DFT results

- BiFeO₆PbSr [F-43m]: LDA+SOC (remark: not the ground state; doubtful: the result may owe much to the strain of another method's geometry) DOS within ~0.2 eV of EF 0.336 states/eV per atom, largest on-site spin moment 2.328 Bohr magnetons
- CNNb₄ [P-3m1]: BEEF-vdW DOS within ~0.2 eV of EF 0.425 states/eV per atom
- Al₂ZnZr [P4/mmm]: OFR2 DOS within ~0.2 eV of EF 0.239 states/eV per atom, Fermi-surface average of vF 8.402 10⁵ m/s
- CuRu₂W [P4/mmm]: r2SCAN DOS within ~0.2 eV of EF 1.157 states/eV per atom, Fermi-surface average of vF 3.866 10⁵ m/s, Drude plasma energy ħω_p averaged over directions 6.560 eV, basal-plane Drude plasma energy ħω_p 7.170 eV, free-carrier plasma energy in the c direction 5.128 eV, product of resistivity and electron mean free path, averaged over directions 5.604 10⁻¹⁶ Ω m²
- CdPtAl5 [P4/mmm]: HSE06 (remark: doubtful: the k-mesh, or the interpolation on it, may be too coarse) DOS within ~0.2 eV of EF 0.305 states/eV per atom
- Br₅Cs₂Mo [P4/mmm]: LDA (remark: not the ground state) DOS within ~0.2 eV of EF 0.463 states/eV per atom, spin polarization ratio near the Fermi energy 100 %, largest on-site spin moment 2.277 Bohr magnetons
- Ag₂Au₂SbSn [I4mm], same cell size and shape as Au₂Cu₂SnSb: r2SCAN DOS within ~0.2 eV of EF 0.276 states/eV per atom
- N₄VZr₃ [Pmm2], same cell size and shape as Zr₃TiN₄: r2SCAN DOS within ~0.2 eV of EF 0.502 states/eV per atom
- Co2AlSi2 [P-3m1]: HSE12s DOS within ~0.2 eV of EF 0.217 states/eV per atom
- CdGa₂Ti [P4/mmm]: LDA DOS within ~0.2 eV of EF 0.347 states/eV per atom, Fermi-surface average of vF 5.937 10⁵ m/s
- CuPt4 [I4/m], +1.6% biaxial strain in the (001) plane: PBEsol DOS within ~0.2 eV of EF 1.222 states/eV per atom, elastic strain energy 4.048 meV per atom, average in-plane stress (σxx + σyy)/2 (tensile > 0) 2.753 GPa
- Al₃RhSc₃Sn₂ [P-62m]: LDA DOS within ~0.2 eV of EF 0.321 states/eV per atom
- TiNb4 [R-3m]: OFR2 DOS within ~0.2 eV of EF 1.484 states/eV per atom
- D022 Ni₃Ta, -2.4% (001) biaxial strain: WC DOS within ~0.2 eV of EF 0.368 states/eV per atom, Fermi-surface average of vF 4.436 10⁵ m/s
- fluorite-type PtAl2 [Fm-3m], +1.12% shear strain between [001] and [110]: r2SCAN DOS within ~0.2 eV of EF 0.378 states/eV per atom, Fermi-surface average of vF 10.36 10⁵ m/s, elastic strain energy 0.371 meV per atom, shear stress τ 0.593 GPa
- Mo₃NbTi [R3m]: vdW-DF-cx DOS within ~0.2 eV of EF 0.688 states/eV per atom
- Au₂Co₂Mo [P-3m1]: HSE06 DOS within ~0.2 eV of EF 0.417 states/eV per atom, spin polarization ratio near the Fermi energy 2.62 %, largest on-site spin moment 2.043 Bohr magnetons
- barium disilicide [I4₁/amd]: HSE06 DOS within ~0.2 eV of EF 0.267 states/eV per atom
- CoCuNi₂ [R-3m]: r2SCAN DOS within ~0.2 eV of EF 0.852 states/eV per atom, Fermi-surface average of vF 3.958 10⁵ m/s, spin polarization ratio near the Fermi energy -66.27 %, largest on-site spin moment 1.986 Bohr magnetons
- TaAl [P63/mmc]: WC DOS within ~0.2 eV of EF 0.485 states/eV per atom, Fermi-surface average of vF 5.856 10⁵ m/s
- Zr5Mo [C2/m]: SG4 DOS within ~0.2 eV of EF 1.338 states/eV per atom
- Zr2VRh [P4/mmm], on the lattice of Ta2VRh: rSCAN DOS within ~0.2 eV of EF 1.013 states/eV per atom, Fermi-surface average of vF 3.579 10⁵ m/s
- TaTiSi2 [Amm2], on the lattice of ZrTiSi2: SG4 DOS within ~0.2 eV of EF 0.649 states/eV per atom, Fermi-surface average of vF 3.749 10⁵ m/s, Drude plasma energy ħω_p averaged over directions 4.357 eV, product of resistivity and electron mean free path, averaged over directions 11.83 10⁻¹⁶ Ω m²
- RuCoAl2 [Cmmm]: GAM DOS within ~0.2 eV of EF 0.715 states/eV per atom
- W5Cu [Cmmm], on the lattice of W5Ag: LDA DOS within ~0.2 eV of EF 0.860 states/eV per atom
- MoSi₂Ta₂ [P4/mbm]: LDA DOS within ~0.2 eV of EF 0.569 states/eV per atom
- ordered GaP₀.₅Sb₀.₅ [P3m1], uniaxial [1-100] strain of +1%, laterally clamped: r2SCAN DOS within ~0.2 eV of EF 0.026 states/eV per atom, elastic strain energy 0.927 meV per atom, uniaxial stress (+ tensile, − compressive) 1.199 GPa
- In₂Zn [Cmmm]: optB88-vdW DOS within ~0.2 eV of EF 0.435 states/eV per atom
- Cu3AlS4 [I-42m]: r2SCAN DOS within ~0.2 eV of EF 0.699 states/eV per atom
- ordered CdS₀.₅Te₀.₅ [Cm]: TASK DOS within ~0.2 eV of EF 0.086 states/eV per atom
- Co₃Fe₂Mn [P4/mmm], (110) plane strained biaxially by +2.4%, remaining dimensions unchanged: HSE06 DOS within ~0.2 eV of EF 0.287 states/eV per atom, spin polarization ratio near the Fermi energy -27.65 %, largest on-site spin moment 3.784 Bohr magnetons, elastic strain energy 14.98 meV per atom, average in-plane stress (σxx + σyy)/2 (tensile > 0) 7.440 GPa
- AuGa5 [P-62m]: LDA DOS within ~0.2 eV of EF 0.330 states/eV per atom